compound, system, method, remark, result
amorphous indium gallium oxide with an atomic In:Ga ratio of 1:1, "In atom (bonded to 6 O; 3.06 Å from the defect) at interstitial H (charge -1; as a hydroxyl; nearest metals Ga at 2.6 Å, In at 2.7 Å, In at 2.9 Å, In at 2.9 Å and Ga at 2.9 Å)", LAK on r²SCAN geometries, "such values missed their lab check, which had only other elements; a learned potential made the glass; metals trap two of the electrons, and in HSE06 such forms are almost never as stable as charge +1", ¹¹⁵In C_Q -159 MHz
a-InGaZnO4 (cooling rate 270 K/ps), "In atom (neighbours O at 2.07, 2.13, 2.15, 2.17 and 2.17 Å; nearest metal Ga at 3.08 Å; 3.81 Å from the defect) at interstitial H (charge +1; as a hydroxyl; nearest metals Zn at 2.6 Å, In at 2.6 Å, In at 2.7 Å, Zn at 2.9 Å and Ga at 3.2 Å)", HSE06 on r²SCAN geometries, "such values missed their lab check, which had only other elements; a learned potential made the glass; includes a lasting rearrangement of the glass", ¹¹⁵In C_Q 179 MHz; η (EFG) 0.27